Simulation summary

D019 GaFe3(10-10) surface, 8.8 Å film | PBEsol | vacuum work function 4.76 eV
SnNiRhLaAs(100) surface in P4/nmm, 4.3 Å film | HSEsol | vacuum work function 4.04 eV
SnPd2Ca, film with its surfaces parallel to the (001) planes, about 11 Å thick (on the ordered crystal's own axes), with Cd for the outermost Ca | r2SCAN | vacuum work function 4.32 eV
Ga2Zn2Ag7(010) surface in Imm2, 11.7 Å film | PBEsol | vacuum work function 4.32 eV
Cu2RhSc(100) surface in I4/mmm, 5.5 Å film | LDA | vacuum work function 4.04 eV
W3Ta2(001) surface in P4/mmm, 8.0 Å film | optB88-vdW | vacuum work function 4.24 eV
CaPtZn3, (110) film, about 10 Å thick ({112} on the underlying tetragonal axes) | EV93 | vacuum work function 3.44 eV
Sr6SiSn2(10-10) surface in P-62m, 14.9 Å film | r2SCAN | vacuum work function 2.23 eV
Pd6Ge2As(10-10) surface in P-62m, 5.9 Å film | rMS-RPBEl | vacuum work function 4.40 eV
ZrPdSb2(100) surface in P4/nmm, 4.2 Å film | r2SCAN | vacuum work function 4.17 eV
Y2Fe2CSn2 in C2/m, (010) surface, 6.1 Å film | HSE06 (remark: doubtful) | vacuum work function 4.07 eV
Mg2RhSi in P63/mmc, (10-10) surface, 7.2 Å film | r2SCAN | vacuum work function 3.73 eV
Au4RhSc5(110) surface in P4/mmm, 4.7 Å film | HSE12s | vacuum work function 3.70 eV
Sc3SiSe2(010) surface in C2/c, 5.7 Å film | TM | vacuum work function 3.89 eV
Al2IrSc(001) surface in Cmcm, 3.5 Å film | LDA | vacuum work function 3.58 eV
PdRb2Se2(100) surface in Immm, 3.8 Å film | TASK | vacuum work function 3.07 eV
Al4ScY5(110) surface in P4/mmm, 7.5 Å film | HSE06 | vacuum work function 3.48 eV
tetragonal U3Si(101) surface, 7.3 Å film | HSE06 | vacuum work function 3.37 eV
SrCuSn2, (001) film, about 9 Å thick, with Pb for the outermost Sn | PBEsol | vacuum work function 3.85 eV
GaInLa2(110) surface in Fm-3m, 8.1 Å film | r2SCAN+D3(BJ)-ATM | vacuum work function 3.38 eV
Au3Ti2(100) surface in P4/nmm, 10.1 Å film | PBEsol | vacuum work function 4.19 eV
InBaP, film with its surfaces parallel to the (100) planes, about 8 Å thick (on the ordered crystal's own axes), with Sr for the outermost Ba | r2SCAN | vacuum work function 3.53 eV
Ni2SeTe2 in P-1, (001) surface, 9.9 Å film | HSE06 | vacuum work function 4.86 eV
NaSO2(001) surface in P2/c, 11.5 Å film | LDA | vacuum work function 3.98 eV